- Ca2Mg3Pd (space group No. 166): r2SCAN resistivity times mean free path along worst axis 14.6 ×10⁻¹⁶ Ω m²
- MnAl2AsO8 (space group No. 65): r2SCAN+U resistivity times mean free path along worst axis 73.8 ×10⁻¹⁶ Ω m², spin polarisation of current 18 %
- Ba8IrPd3 (space group No. 21): r2SCAN resistivity times mean free path along worst axis 57.8 ×10⁻¹⁶ Ω m²
- La12AlSi5 (space group Immm): r2SCAN resistivity times mean free path along worst axis 56.4 ×10⁻¹⁶ Ω m²